Calculated properties

| crystal | space group | functional | result |
|---|---|---|---|
| La2Pd4InGa | P-3m1 | DFT-r2SCAN | number of 5s electrons per indium atom in filled states 1.2; centroid of the occupied In 5s PDOS (EF = 0) -6.12 eV; number of 5p electrons per indium atom in filled states 2.0; centroid of the occupied In 5p PDOS (EF = 0) -2.72 eV; number of 4s electrons per gallium atom in filled states 1.2; centroid of the occupied Ga 4s PDOS (EF = 0) -6.60 eV |
| La2NiIr4Si3 | P-4m2 | DFT-r2SCAN | number of 5d electrons per iridium atom in filled states 8.1; centroid of the occupied Ir 5d PDOS (EF = 0) -3.28 eV; number of 3p electrons per silicon atom in filled states 2.8; centroid of the occupied Si 3p PDOS (EF = 0) -4.20 eV |
| La5InGa2 | I4/mcm | DFT-r2SCAN | number of 5d electrons per lanthanum atom in filled states 2.1; centroid of the occupied La 5d PDOS (EF = 0) -1.31 eV; number of 4f electrons per lanthanum atom in filled states 0.1; centroid of the occupied La 4f PDOS (EF = 0) -0.81 eV; number of 5s electrons per indium atom in filled states 1.2; centroid of the occupied In 5s PDOS (EF = 0) -5.28 eV |
| SrCoSn2 | Cmcm | DFT-r2SCAN | number of 3d electrons per cobalt atom in filled states 8.0; centroid of the occupied Co 3d PDOS (EF = 0) -1.51 eV; number of 5s electrons per tin atom in filled states 1.5; centroid of the occupied Sn 5s PDOS (EF = 0) -7.43 eV; number of 5p electrons per tin atom in filled states 3.1; centroid of the occupied Sn 5p PDOS (EF = 0) -2.83 eV |
| Ca2FeIr3Ge4 | P-4m2 | DFT-r2SCAN | number of 3d electrons per iron atom in filled states 6.7; centroid of the occupied Fe 3d PDOS (EF = 0) -2.75 eV; number of 5d electrons per iridium atom in filled states 8.2; centroid of the occupied Ir 5d PDOS (EF = 0) -3.08 eV; number of 4s electrons per germanium atom in filled states 1.5; centroid of the occupied Ge 4s PDOS (EF = 0) -9.41 eV |
| Au5Zn2In | Cmmm | DFT-r2SCAN | number of 5p electrons per indium atom in filled states 2.6; centroid of the occupied In 5p PDOS (EF = 0) -4.17 eV |
| BaAuAl2Si | I4mm | DFT-r2SCAN | number of 3p electrons per silicon atom in filled states 3.3; centroid of the occupied Si 3p PDOS (EF = 0) -2.90 eV |
| LaPd3Sb2 | C2/m | DFT-r2SCAN | number of 5s electrons per antimony atom in filled states 1.5; centroid of the occupied Sb 5s PDOS (EF = 0) -10.06 eV; number of 5p electrons per antimony atom in filled states 3.5; centroid of the occupied Sb 5p PDOS (EF = 0) -3.57 eV |
| LaTa2Fe9 | R-3m | DFT-r2SCAN | number of 3d electrons per iron atom in filled states 6.7; centroid of the occupied Fe 3d PDOS (EF = 0) -2.59 eV |
| La2Rh2Ag | Immm | DFT-r2SCAN | number of 4d electrons per silver atom in filled states 9.7; centroid of the occupied Ag 4d PDOS (EF = 0) -5.22 eV |
| La8CN3 | C2/m | r2SCAN+rVV10 | number of 5d electrons per lanthanum atom in filled states 1.9; centroid of the occupied La 5d PDOS (EF = 0) -1.82 eV; number of 4f electrons per lanthanum atom in filled states 0.2; centroid of the occupied La 4f PDOS (EF = 0) -1.98 eV; number of 2p electrons per carbon atom in filled states 2.9; centroid of the occupied C 2p PDOS (EF = 0) -2.13 eV |
| Y2HfIr4Si3 | P-4m2 | DFT-r2SCAN | number of 3p electrons per silicon atom in filled states 2.9; centroid of the occupied Si 3p PDOS (EF = 0) -4.23 eV |